| Formula | Space group | Theory | Result |
|---|---|---|---|
| tetragonal CaMgSi2As4 | I-4, tetragonal | DFT (r2SCAN) | density 3.64 g/cm³; energy above competing phases 95 meV/atom; cohesive energy 3.58 eV/atom |
| tetragonal BiSc2O2 | I4/mmm, tetragonal | DFT (PBEsol) | resistivity at 300 K 35.0 μΩ cm |
| orthorhombic IrSnP | Pmn21, orthorhombic | hybrid DFT (HSE06) | calculated least direct gap 0.73 eV; density 10.62 g/cm³; energy above competing phases 112 meV/atom |
| triclinic Sc6Si10O29 | P-1, triclinic | DFT (r2SCAN) | bulk modulus 134 GPa |